Simulation summary

Within HSE06, the Mn_Ga-Li_Ga associate in GaN (charge +1, spin 1/2, about Cs symmetry, nucleus: Li with 3 N at 1.93 to 2.11 Å, part of the defect, 3.01 Å from the atom with the most spin) (remark: the ground state is unsure; may not be the lowest state of this charge; may be spin-contaminated) is found to have a ⁷Li A-tensor eigenvalue with the smallest absolute value of 3.61 MHz, a ⁷Li principal hyperfine coupling constant of intermediate magnitude of 9.16 MHz and an A(⁷Li) principal value (largest in magnitude) of 13.7 MHz.